Calculated properties

ZrSrSi2O7 (C2), T/K = 300 | r²SCAN | κ_lat (a axis) 3.9 W/m-K | lattice thermal conductivity along [010] 2.4 W/m-K | lattice thermal conductivity along the c axis 4.6 W/m-K